First-principles data

Formula  Symmetry  Theory  Remark  Result
ScRu3Sn2  P-3m1, no. 164  r2SCAN-L  doubtful  density of electronic states g(E) within roughly 0.4 eV on either side of the Fermi level 0.510 states/eV per atom
TiMnGaC  P63mc, no. 186  DFT-r2SCAN  doubtful  elastic tensor component C44 119.4 GPa; VRH Poisson's ratio 0.169; longitudinal wave velocity of the polycrystalline aggregate 6.149 km/s; isotropic aggregate V_S 3.882 km/s; θ_D from the mean sound velocity 549.6 K